DFT results

Crystal, Case, Functional, Remark, Mean length of the stretching bonds [Å]
"clean, 2×1-reconstructed (001) face of silicon", "band of the Si-H stretch of SiH bonded to three Si (one mode per cell) at the reacting site after the step NH3(g) → NH2* + H* (at the two atoms of one dimer (bare Si and bare Si)), cell covering 2.4 square nanometres", rev-vdW-DF2, the product may have lower forms, 1.506